First-principles data

compound & symmetry & system & theory & remark & result \\
\hline
BrO6P2Pm & No. 2 & - & r²SCAN+rVV10 & - & ΔH_f -2.63 eV atom⁻¹ \\
AuMgNO5 & No. 61 & no spin & r²SCAN+rVV10 & - & density 5.32 g/cm^3; cohesive energy (E_coh) 4.07 eV atom⁻¹ \\
Ba2NiThO6 & C2/m & - & r2SCAN & - & density 7.17 g/cm^3; ΔE vs. competing phases 47 meV per atom; cohesive energy (E_coh) 5.92 eV atom⁻¹ \\
CeF6V & No. 12 & - & r²SCAN+U & not an altermagnet & spin polarisation of the current along its most favourable direction 0.00 %; max. AM spin splitting 0.00 eV; average altermagnetic spin splitting 0.000 eV \\
TiFeOs2 & Fm-3m & - & r2SCAN & - & maximum local moment m_max 3.27 μB; μ_0M 0.84 T; magnitude of the spin polarisation P at the Fermi energy 87 %; energy by which FM order is favored over the best competing order 11 meV per magnetic atom \\
Cu2O6SeSi & No. 71 & - & r²SCAN+rVV10 & - & magnetic moment per atom 0.00 μB/atom \\
AlTiV2 & No. 139 & - & PBEsol & - & ΔH_f -0.14 eV atom⁻¹ \\
GeHgSb2 & No. 122 & - & r2SCAN & - & density 6.80 g/cm^3; ΔE vs. competing phases 70 meV per atom; cohesive energy (E_coh) 2.29 eV atom⁻¹; density of states at the Fermi energy 0.03 per eV per atom \\
ferrous oxide (FeO) & No. 40 & - & r²SCAN+U & - & magnetic moment per atom 0.00 μB/atom \\
Ga7Ge2 & No. 38 & - & r2SCAN & - & ΔH_f 0.05 eV atom⁻¹ \\
GeMg3O5 & No. 12 & - & r2SCAN & - & magnetic moment per atom 0.00 μB/atom \\
Al2Li3MnNbO7 & No. 29 & - & r²SCAN+U & - & incompressibility 150 GPa \\